Calculated properties

A sheet of 3R-TaSe2 (space group R3m) (2 layers) was studied in PBE+D3(BJ), where its cleavage energy equals 0.59 J/m^2.
Ge2Sb2Se2TeS2 (space group Cm, no. 8) was studied in SevenNet-0 (machine-learned potential) (remark: doubtful: the cell and its end members may not have kept one structure), where its mixing energy relative to Ge2Sb2Se2Te3 and Ge2Sb2Se2S3 in the Cm structure equals 6.279 meV atom⁻¹.
CdPbO2 (space group P21/m, no. 11) was studied in DFT-PBEsol, where its lattice parameter a equals 5.197 Å, its b-axis length equals 3.956 Å, its unit cell dimension c equals 7.387 Å, its density ρ equals 7.803 g cm⁻³, its ⟨d_NN⟩ equals 2.198 Å and its conventional unit cell angle β equals 99.80 degrees.
Within MACE-MPA-0 (machine-learned potential), Nb2ZrTiO8 (space group I4/mmm, no. 139) is found to have a K_0 of 254 GPa.
Within MACE-MPA-0 (machine-learned potential), CaZnCu4O6 (space group Pmm2, no. 25) is found to have an isotropic aggregate V_S of 2.344 km/s and a θ_D from elastic constants of 345.0 K.
Ga6P2As3Sb (space group Cm, no. 8) was studied in DFT-PBEsol, where its formation energy from the elements equals -0.27 eV atom⁻¹.
A 2D form of InAlS3 (space group Cm, no. 8) (1 monolayer) was studied in PBE+D3(BJ), where its directionally averaged hole effective mass (harmonic mean) equals 0.511 mₑ.
zincblende tin monocarbide(110) (3.6 Å film with H-terminated surfaces) was studied in WC, where its E_vac − E_CBM equals 1.90 eV.
The (010) surface of In3PAsSb (space group Cm) (4.4 Å film) was studied in DFT-PBEsol, where its γ_surf equals 0.45 J/m^2.
Within DFT-PBEsol, Ir4Pt(110) (space group I4/m, no. 87) (4.3 Å thick film) is found to have a ⟨d_NN⟩ of 2.588 Å, a z_max − z_min of the slab's atomic positions of 3.065 Å and a minimum interatomic distance of 2.582 Å.
PdFe (space group R-3m, no. 166) was studied in DFT-PBE, where its lattice parameter a equals 2.723 Å, its unit cell dimension c equals 13.06 Å, its density ρ equals 9.640 g cm⁻³, its ⟨d_NN⟩ equals 2.685 Å and its minimum interatomic distance equals 2.685 Å.
Neutral Zn on the Ti site (ZnTi) in TiZnGa2 (space group P4/mmm, no. 123) (32-atom simulation cell) was studied in DFT-PBE, where its mean radial shift ⟨Δr⟩ of the defect's first neighbours (negative if inward) equals -0.013 Å and its largest displacement magnitude among host-lattice atoms equals 0.086 Å.